Simulation summary

m-HfO2, Ni-for-Hf substitution, net spin 1 μB at charge -1 and 2 μB at charge -2 by HSE06 (remark: the spin is unsure) => configuration-coordinate difference ΔQ between the q = -1 and q = -2 equilibrium geometries 2.26 amu^½ Å, maximum displacement of any atom between the q = -1 and q = -2 geometries 0.25 Å